When a rhenium substitutional on gallium in monoclinic IGZO (#10) (Ga and Zn ordered in rows, charge +2, spin 1, about Cs symmetry, nucleus: Re with 5 O at 1.81 to 2.10 Å, part of the defect and with the most spin) is calculated with DD-PBE0 on HSE06 geometries (remark: transition-metal guests' couplings missed their lab check; the orbital term is left out, and may be large), the anisotropic ¹⁸⁷Re hyperfine constant b (A∥ = a + 2b) is 117 MHz.